Simulation summary

crystal, system, functional, remark, "infrared intensity I_⊥ (per cell, field perpendicular to the surface plane) [km/mol]"
low-cristobalite SiO2(101) (single-silanol coverage: 4.9 nm⁻²), "band of the antisymmetric Si-O stretch of O bonded to two Si and Y (one mode per cell) at the reacting site before the step Y-O-H* + HfCl4 → Y-O-HfCl3* + HCl (earlier: YCp3 binds at O-H and loses Cp as CpH, then H2O replaces the grafted group's Cp with OH, releasing CpH (twice)), in-plane cell area of 1.6 nm²", rev-vdW-DF2, "not checked against measurements; one OH had gained or lost an atom beforehand, which the equation doesn't show", 29